Simulation summary

Within r2SCAN, a neutral Au vacancy (4-fold site) in ThAu2Al2 (P4/nmm) (30-atom cell) is found to have a mean outward displacement of first-shell atoms from the defect site of -0.142 Å and a maximum change in position of a host atom of 0.144 Å. Within RPBE, a (10-10)-oriented film of hafnium monosilicide (about 13 Å thick, with Pt for the outermost Si) is found to have an average DOS within approximately ±0.2 eV of the Fermi level of 0.521 states/eV per atom.